Within HSE06 ΔSCF on r²SCAN geometries, O on As's site next to a vacancy of Ga in zinc-blende GaAs (space group F-43m) (charge -2, atom: O with 3 Ga at 2.00 Å, part of the defect) (remark: such values missed their lab check; one k-point can split like atoms by about 0.3 eV) is found to have an O 1s core-level binding energy shift relative to substitutional O on the As site in charge state +1 of -0.64 eV.
Within HSE06 on r²SCAN geometries, an O atom (bonded to 1 In and 2 Ga; 3.91 Å from the defect) at an O vacancy holding two H (charge +2; as one H on metal and a hydroxyl; the missing O was bonded to 1 Ga and 3 Zn; nearest metals Zn at 1.8 Å, Zn at 1.9 Å, Zn at 2.1 Å, Ga at 2.4 Å and In at 3.4 Å) in amorphous In-Ga-Zn-O (In:Ga:Zn = 1:2:1) (remark: such values missed their lab check; a learned potential made the glass) is found to have an oxygen-17 quadrupolar coupling C_Q of 4.63 MHz.
Within PBE0-D3(BJ)//ωB97X-D3(BJ), the gas-phase abstraction Cu(acac)2 + H → Cu(CH3C(O)CHC(CH2)O)(acac) + H2 (acac: acetylacetonate) (remark: the same calculation in ωB97M-V missed its lab check on transition metals' reaction enthalpies) is found to have a ΔH of reaction at 298 K of -34.9 kJ/mol.
Within r²SCAN+rVV10, AlMe2Cl adsorbed on bare Ge(111), with adatoms and rest atoms (2×2) (coverage 0.60 × 10¹⁴ cm⁻², molecular state) is found to have a deformation energy of the surface of 0.15 eV, an E(adsorbate in adsorbed geometry) − E(relaxed free adsorbate) of 0.49 eV, an interaction energy of the deformed adsorbate and surface of -1.78 eV and a ΔEc,nl on adsorption (nonlocal dispersion term) of -0.30 eV.